DFT results

At the DFT (r2SCAN) level, ScRh₆As₄ (P-6m2) shows an unscreened Drude ħω_p of 2.53 eV, a minimum unscreened plasma energy over polarizations of 2.46 eV, a lowest volume plasmon energy Ep of 21.30 eV, a solar absorptance of an opaque sample of 49 %, a daylight transmittance of a 10 nm film of 21 % and a spectral extent of optical hyperbolicity of 0.00 eV.

At the DFT (r2SCAN) level, Sr4Rh9Ga5 (R-3m) shows a real permittivity ε′ at 633 nm of -6.8 and an ε2 at 633 nm of 17.

According to r2SCAN shifted to the HSE06 gap, Ca₅PdO₆ (C2/m) has an optical absorption edge at 1 μm⁻¹ (direct transitions only) of 3.08 eV, a calculated excess of the optical onset over the energy gap of 0.02 eV, an optical absorption edge at 10 μm⁻¹ (direct transitions only) of 3.10 eV, a direct-transition absorption coefficient α(589 nm) of 0.00 per μm and an ideal PCE at 0.5 μm absorber thickness (direct transitions only) of 1.6 %.

According to DFT (r2SCAN), Zr₂TiAuN (P4/mmm) has a volume-normalized absorption cross section of a small nanosphere in water (400–700 nm) of 16 μm²/μm³ and a volume-normalized absorption cross section of a small nanosphere in water (700–1350 nm) of 4.5 μm²/μm³.